Calculations on monoclinic BiYO4 (P2_1/c, No. 14) with r²SCAN yield a bulk modulus B0 of 139 GPa.